Simulation summary

Formula & Space group & Case & Functional & Remark & Result & experimental value \\
\hline
Sn2SiC3 & Imm2, no. 44 & - & RPA@r2SCAN & - & energy of mixing from SiC and SnC in the F-43m structure 55.02 meV/atom & - \\
Pd3Cu & Pm-3m & - & PBEsol+SOC & doubtful & mean Fermi velocity 3.171 10⁵ m/s & - \\
rhombohedral Al4C3 & R-3m & - & r²SCAN & - & lattice constant a 3.337 Å; lattice constant c 24.95 Å; density 2.980 g/cm³; mean distance to the nearest neighbour 1.963 Å & a = 3.329, c = 24.933 Å (D7_1), density 2.99 g/cm³ (theoretical density) \\
GaAlBSb3 & C2221, no. 20 & - & PET-MAD-S 1.6 (machine-learned potential) & - & formation energy 0.0 eV per atom & - \\
B2 YIr & Pm-3m & - & GGA-PBEsol & - & electron-phonon coupling constant λ 0.079; electrons' mean free path at 300 K 35.10 nm & - \\
BaPt2Au4 & I4/mmm & - & GGA-PBEsol & - & lowest optical phonon at the zone centre (negative if imaginary) 45.75 cm⁻¹; resistivity from phonons at 300 K (in the basal plane) 16.42 μΩ cm; resistivity from phonons at 300 K (along c) 45.69 μΩ cm; electron-phonon coupling constant λ 0.273; electrons' mean free path at 300 K 10.51 nm & - \\
BaMnWO6 & P312, no. 149 & - & rMGGAC & doubtful & mean electron effective mass 2.60 electron masses & - \\
Pb3SnSe3Te & R3m, no. 160 & (0001) in-plane biaxial strain of -3%, no out-of-plane cell relaxation & GGA-PBEsol & without LO-TO splitting & highest zone-center phonon frequency 163 cm⁻¹ & - \\